Simulation summary

compound	system	theory	remark	⁶⁷Zn C_Q [MHz]
InGaZnO₄ (amorphous, quench rate = 270 K/ps)	Zn atom (bonded to 4 O; 3.89 Å from the defect) at an O vacancy holding two H (charge 0; as two H on metals; the missing O was bonded to 1 In, 1 Ga and 2 Zn; nearest metals Ga at 1.8 Å, Zn at 2.0 Å, In at 2.2 Å, Zn at 2.3 Å and In at 3.6 Å)	HSE06 on r2SCAN geometries	such values missed their lab check; a learned potential made the glass	24.7